Task: estimate the HSEsol result for chalcopyrite CuAlTe2.
Answer: mean atomic volume 26.8 A^3/atom

Task: estimate the a learned potential, at 300 K with vibrations, on a structure that the potential relaxed and DFT didn't result for LaMg3Ga2 in C2/m, #12.
Answer: MLIP atomic volume at 300 K with phonon contributions 23.13 A^3/atom